## underdense amorphous InGaZnO4 of density 4.75 g/cm³, O atom (bonded to 1 Ga and 2 Zn at 1.81 to 1.93 Å), melt-quench model no. 8, without defects
LAK on r²SCAN geometries results
remark: such values missed their lab check; a learned potential made the glass
quadrupole coupling C_Q of ¹⁷O: 4.77 MHz